## rhombohedral Cl6CsI in R-3m
LDA results
K_0: 20 GPa

## cubic O2Sn in Fd-3m
PBEsol results
K_0: 89 GPa
experiment: O2Sn (P42/mnm): bulk modulus = 205 GPa

## CsRbNa4AsP in C2
SevenNet-0 (machine-learned potential) results
remark: doubtful: it relaxed to a cell whose proportions differ from the given one's by over 8%
K_0: 13 GPa

## tetragonal CuGaPt2 in P4/mmm
PBEsol results
K_0: 220 GPa

## rhombohedral BaGa2Ir in R-3m
PBEsol results
K_0: 74 GPa

## tetragonal Ga4LaRhSi2 in P4/mmm
r²SCAN results
K_0: 100 GPa

## orthorhombic ordered LaP0.8As0.2 in Immm
PBEsol results
K_0: 76 GPa

## monoclinic Nb2SnTe6 in C2/m
rVV10 results
K_0: 34 GPa

## hexagonal BPd3 in P6_322
PBEsol results
K_0: 202 GPa

## hexagonal PtRh2Ru7 in P-6m2
PET-OMAD-S (machine-learned potential) results
K_0: 311 GPa

## orthorhombic CrFeMo in Cmmm
MACE-MPA-0 (machine-learned potential) results
K_0: 216 GPa

## triclinic AuCs2CuSSe in P1
r²SCAN results
K_0: 16 GPa

## monoclinic Al2Ga4S5Se in Cm
PET-MAD-S 1.6+D3(BJ) (machine-learned potential) results
K_0: 38 GPa

## orthorhombic Al3CuPt4 in Fmmm
PBEsol results
remark: doubtful: it relaxed to a cell whose proportions differ from the given one's by over 8%
K_0: 212 GPa

## orthorhombic Ca2IrPtSn4 in Amm2
PBEsol results
K_0: 78 GPa

## monoclinic ReSe4Zr in C2/m
rVV10 results
K_0: 41 GPa

## tetragonal CaCo4Sn6 in I-42m
PET-OMat-S (machine-learned potential) results
K_0: 96 GPa

## monoclinic S3SeTe3Zn7 in Cm
Stillinger-Weber (force field) results
K_0: 87 GPa

## PbMn2O6 in P-31m
CHGNet 0.3.0 (machine-learned potential) results
remark: not the ground state
K_0: 125 GPa

## Zr3TiMoC4 in Cm
MACE-MPA-0 (machine-learned potential) results
K_0: 205 GPa

## monoclinic Au9Ti in C2/m
PET-OMat-S (machine-learned potential) results
K_0: 135 GPa

## monoclinic Nb2S2Te in Cm
MACE-MPA-0 (machine-learned potential) results
remark: doubtful: it relaxed to a cell whose proportions differ from the given one's by over 8%
K_0: 27 GPa

## Ga7N3Sb2As2 in P1
PET-OMAD-S (machine-learned potential) results
K_0: 89 GPa

## hexagonal SiZr2 in P-62m
HSE06 results
K_0: 136 GPa